| compound | symmetry | theory | remark | formation energy [eV per atom] |
|---|---|---|---|---|
| RePt8 | I4/mmm | AM05 | doubtful: it includes the strain energy of another functional's geometry | -0.05 |
| ordered NaGaTe0.5Se1.5 | C2 | DFT-HSE06 | - | -0.91 |
| Ti4CuInC2 | P-6m2 | DFT (LDA) | - | -0.59 |
| ordered Ga0.8In0.2Sb | Imm2 | DFT-r2SCAN | - | -0.22 |
| ordered NbAs0.5P0.5 | Pc | DFT-HSE06 | - | -1.01 |
| VNIF3 | P-1 | PET-MAD-S 1.6+D3(BJ) (machine-learned potential) | - | -1.89 |
| CsCo2P2 | I4/mmm | DFT (LDA) | doubtful: it includes the strain energy of another functional's geometry | -0.71 |
| SiGe2P3 | P-1 | PBEsol+D3(BJ) | - | -0.01 |
| InGa4N4Sb | R3m | PET-OMAD-S (machine-learned potential) | - | -0.39 |
| Al2C3N6 | R-3c | DFT-r2SCAN | - | -0.56 |
| CaCuAl | P-62m | mBEEF | - | -0.24 |
| LaAuSb | P3m1 | DFT-HSE06 | - | -1.06 |
| CoCu | Pm-3m | RPA@PBEsol | doubtful: it includes the strain energy of another functional's geometry | 0.23 |
| Au2PdZn | P4/mmm | DFT-PBEsol | - | -0.20 |
| Li2SrSnSe4 | I-42m | MACE-MPA-0 (machine-learned potential) | - | -1.15 |
| ZrSn2S2Se4 | P3m1 | SCAN+rVV10 | - | -0.82 |
| SrTlB2O6 | R-3 | MACE-MPA-0 (machine-learned potential) | - | -2.15 |
| CsCu4P3 | R-3m | SCAN+rVV10 | - | -0.14 |
| TiVAl2 | I4/mmm | DFT-PBEsol | - | -0.31 |
| Cd2SiTe4 | I-42m | MACE-MPA-0+D3(BJ) (machine-learned potential) | - | -0.20 |
| Ti2FeH2 | I4/mmm | RPA@PBEsol | doubtful: it includes the strain energy of another functional's geometry | -0.37 |
| Sc2In3AlN6 | C2/m | mBEEF | doubtful: it includes the strain energy of another functional's geometry | -0.74 |
| NaTlSe2S | Cm | DFT-r2SCAN | - | -0.51 |
| CsLaZnTe3 | Cmcm | DFT-r2SCAN | - | -1.38 |
| Ba2SrRuS6 | R-3 | MACE-MPA-0 (machine-learned potential) | not the ground state | -1.12 |
| ScAu5 | P-62m | OFR2 | - | -0.41 |
| Cu2CdO4 | I41/amd | DFT-PBEsol | - | -0.66 |
| CuGa3P2Te2 | P-4m2 | DFT-HSE06 | - | -0.43 |
| Sc2Ru3Ir | R-3m | DFT-r2SCAN | - | -0.51 |
| CsAgH3 | I4/mmm | DFT-r2SCAN | - | -0.04 |
| lithium indium disulfide | I4/mcm | DFT-HSE06 | doubtful: it includes the strain energy of another functional's geometry | -0.83 |
| ScMg3AlO6 | R3m | DFT (LDA) | - | -3.33 |